DFT results

At the ωB97M-V/C-PCM//B3LYP-D4 level, HF₂⁻-mediated Si–Si scission of SiH₃-SiH₃ (a cluster representing silicon) in aqueous medium (3 further explicit waters, etchant at 1 mol/L, an alternative to the lowest path found, associative path) (remark: this method missed its lab check) shows a Gibbs energy barrier at 25 °C (largest rise from the reactants or any minimum reached first) of 101.0 kJ/mol. According to PBE0-D3(BJ)/SMD//B3LYP-D4, the aqueous cleavage of the Si-O bond of Si(OH)3-OSi(OH)3 (a cluster model of SiO2) by two HF (3 further explicit waters, etchant at 1 mol/L, its parts already together, an alternative to the lowest path found, associative path) (remark: this method missed its lab check) has a Gibbs energy barrier at 25 °C (largest rise from the reactants or any minimum reached first) of 51.1 kJ/mol. At the ωB97M-V/C-PCM//B3LYP-D4 level, the aqueous cleavage of the Si-O bond of SiF2-O in the ring SiF2O(SiH2O)3 (a cluster model of SiO2) by water (helped by H3PO4) (3 further explicit waters, etchant at 1 mol/L, associative path) (remark: this method missed its lab check) shows a Gibbs energy barrier at 25 °C (largest rise from the reactants or any minimum reached first) of 57.0 kJ/mol and a log10 of the Eyring rate per bond in s⁻¹ (25 °C, 1 mol/L of etchant) of 2.8. At the r2SCAN-D4/SMD//B3LYP-D4 level, Si–N bond rupture upon HCl attack on the silicon nitride model compound Si(OH)₃-NHSiH₃ in aqueous media (3 further explicit waters, etchant at 1 mol/L, its parts already together, associative path) (remark: this method missed its lab check; ωB97M-V's Si-N barriers are far below those from measured etch rates) shows a Gibbs energy barrier at 25 °C (largest rise from the reactants or any minimum reached first) of 52.3 kJ/mol and a log10 of the Eyring rate per bond in s⁻¹ (25 °C, 1 mol/L of preassociated etchant) of 3.6. At the LC-ωPBE-D3(BJ)/SMD//B3LYP-D4 level, the aqueous oxidation of the Si-H bond of Si(SiH3)(NH2)(OH)-H (a cluster model of silicon with nitrogen) by HO2⁻ (3 further explicit waters, etchant at 1 mol/L, an alternative to the lowest path found, multistep oxidation) (remark: this method missed its lab check; rough, as a constrained structure stands in for a saddle) shows a Gibbs energy barrier at 25 °C (largest rise from the reactants or any minimum reached first) of 83.0 kJ/mol. At the PBE0-D3(BJ)/SMD//B3LYP-D4 level, the oxidation of the Si-Si linkage in Si(SiH₃)₂(OH)-SiH₃ (a molecular model of silicon) in aqueous media with H₂O₂ as the oxidant (2 further explicit waters, etchant at 1 mol/L, multistep oxidation) (remark: this method missed its lab check) shows a Gibbs energy barrier at 25 °C (largest rise from the reactants or any minimum reached first) of 95.8 kJ/mol and a log10 of the Eyring rate per bond in s⁻¹ (25 °C, 1 mol/L of etchant) of -4.0. At the LC-ωPBE-D3(BJ)/SMD//B3LYP-D4 level, the ring opening of Si(OH)₂O(SiH₂O)₂, a cluster model of strained SiO₂, by OH⁻ in aqueous solution at the Si–O bond of Si(OH)₂-O (3 further explicit waters, etchant at 1 mol/L, an alternative to the lowest path found, associative path) (remark: this method missed its lab check) shows a Gibbs energy barrier at 25 °C (largest rise from the reactants or any minimum reached first) of 68.5 kJ/mol. At the PBE0-D3(BJ)/SMD//B3LYP-D4 level, the Si–Si cleavage step in silicon wet etching by aqueous HF₂⁻ with NH₄⁺ (cluster model Si(SiH₃)₂(OH)-SiH₃) (3 further explicit waters, etchant at 1 mol/L, its parts already together, associative path) (remark: this method missed its lab check) shows a Gibbs energy barrier at 25 °C (largest rise from the reactants or any minimum reached first) of 91.2 kJ/mol and a log10 of the Eyring rate per bond in s⁻¹ (25 °C, 1 mol/L of preassociated etchant) of -3.2. At the PBE0-D3(BJ)/SMD//B3LYP-D4 level, Si(OSiH₃)₂(OH)–CH₃ + HF (aqueous Si–C cleavage, low-k organosilicate cluster model) (3 further explicit waters, etchant at 1 mol/L, associative path) (remark: this method missed its lab check) shows a Gibbs energy barrier at 25 °C (largest rise from the reactants or any minimum reached first) of 169.5 kJ/mol and a log10 of the Eyring rate per bond in s⁻¹ (25 °C, 1 mol/L of etchant) of -16.9. According to LC-ωPBE-D3(BJ)/SMD//B3LYP-D4, the aqueous cleavage of the Si-Cl bond of SiCl3-Cl by OH⁻ (3 further explicit waters, etchant at 1 mol/L, associative path) (remark: this method missed its lab check) has a Gibbs energy barrier at 25 °C (largest rise from the reactants or any minimum reached first) of 56.2 kJ/mol and a log10 of the Eyring rate per bond in s⁻¹ (25 °C, 1 mol/L of etchant) of 2.9. According to LC-ωPBE-D3(BJ)/SMD//B3LYP-D4, the aqueous reaction in which the HO₂⁻ anion oxidizes the germanium–silicon bond of the SiGe model cluster Ge(SiH₃)(OH)₂-SiH₃ (6 further explicit waters, etchant at 1 mol/L, multistep oxidation) (remark: this method missed its lab check; ωB97M-V's barriers for Ge and SiGe are far above those from measured etch rates) has a Gibbs energy barrier at 25 °C (largest rise from the reactants or any minimum reached first) of 41.4 kJ/mol and a log10 of the Eyring rate per bond in s⁻¹ (25 °C, 1 mol/L of etchant) of 5.5. At the LC-ωPBE-D3(BJ)/SMD//B3LYP-D4 level, SiGe oxide etching by HF₂⁻(aq) (cluster SiF₃-OGe(OH)₃, Si-O bond broken) (3 further explicit waters, etchant at 1 mol/L, an alternative to the lowest path found, associative path) (remark: this method missed its lab check; rough, as a constrained structure stands in for a saddle) shows a Gibbs energy barrier at 25 °C (largest rise from the reactants or any minimum reached first) of 29.9 kJ/mol. According to ωB97M-V/C-PCM//B3LYP-D4, the SiH₂(OH)-Si(OH)₃ + CH3CO3H reaction (aqueous Si-Si oxidation, cluster model of Si) (3 further explicit waters, etchant at 1 mol/L, multistep oxidation) (remark: this method missed its lab check) has a Gibbs energy barrier at 25 °C (largest rise from the reactants or any minimum reached first) of 86.5 kJ/mol and a log10 of the Eyring rate per bond in s⁻¹ (25 °C, 1 mol/L of etchant) of -2.4. At the ωB97M-V/SMD//B3LYP-D4 level, the aqueous cleavage of the Si-O bond of Si(OH)-O at a corner of the prism Si6O9, on the edge between its two triangles, whose other corners bear H (a cluster model of SiO2) by HF (3 further explicit waters, etchant at 1 mol/L, an alternative to the lowest path found, associative path) (remark: this method missed its lab check) shows a Gibbs energy barrier at 25 °C (largest rise from the reactants or any minimum reached first) of 60.5 kJ/mol. According to r2SCAN-D4/SMD//B3LYP-D4, the aqueous cleavage of the In-O bond of In(OH)2(H2O)-OZn(OH)(H2O)2 (a cluster model of an oxide of In, Ga, Zn or Sn, such as IGZO or ITO) by H3PO4 (3 further explicit waters, etchant at 1 mol/L, a path on which the metal first binds the new group) (remark: this method missed its lab check; the metal has fewer neighbors than in many solids, so may react far more easily than its film; the metal may hold too few waters; ωB97M-V's barriers on metals are below measured ones; forms with a further bridge, which can be much lower, were left out) has a Gibbs energy barrier at 25 °C (largest rise from the reactants or any minimum reached first) of 27.0 kJ/mol and a log10 of the Eyring rate per bond in s⁻¹ (25 °C, 1 mol/L of etchant) of 8.1. According to r2SCAN-D4/SMD//B3LYP-D4, the aqueous cleavage of the Si-O bond of Si(CH2Cl)(OH)2-OSiH3 (a cluster model of a low-k film or a silane's monolayer) by H3PO4 (3 further explicit waters, etchant at 1 mol/L, associative path) (remark: this method missed its lab check) has a Gibbs energy barrier at 25 °C (largest rise from the reactants or any minimum reached first) of 66.9 kJ/mol and a log10 of the Eyring rate per bond in s⁻¹ (25 °C, 1 mol/L of etchant) of 1.1.